Calculated properties

With HSE06@PBE, we obtain for a (10-10)-oriented surface of wurtzite CdS (space group P63mc) (film 14.3 angstroms in thickness) an ionization energy of 6.57 eV. As measured, CdS (P63mc) has an ionisation energy of 7.21 eV.
Calculations on a (11-20)-oriented surface of Al3As4Ga (space group P-3m1) (film 9.3 angstroms in thickness) with DFT-PBE (remark: doubtful: it includes the strain energy of another functional's geometry) yield an E_surf of 0.41 J/m².
Calculations on Al3As2Ga3P4 (space group Cm) with PET-MAD-S 1.6 (machine-learned potential) yield a B0 of 74 GPa.
With HSEsol, we obtain for the (0001) surface of 4H diamond (C) (space group P63/mmc) (4.1 Å film, hydrogen-capped) an EA of 0.86 eV.
Calculations on SrCl2 (space group P-62m) with DFT-PBEsol yield a static k value of 14.0. In the lab, SrCl2 (Fm-3m) shows a static permittivity of 9.2 (at 3.75 MHz).
With DFT-PBE, we obtain for a (10-10)-oriented surface of AuPdSn2 (space group P-3m1) (film 11.0 angstroms in thickness) a vacuum work function of 4.19 eV.
With DFT-r2SCAN, we obtain for Mg substituting for Ag (site 3 of 8) in Ag12Sn3Sb (space group Pmm2) (4.17% Mg) a unit-cell edge length a of 4.801 Å, a unit cell dimension b of 6.048 Å, a c of 10.50 Å, an average distance from the dopant site to its 12 nearest neighbors of 2.998 Å and a per-atom volume change ΔV/V0 of 0.322 %.
Calculations on BiS3Sb3Te3 (space group Cm) with DFT (LDA) yield a calculated energy gap of 0.40 eV.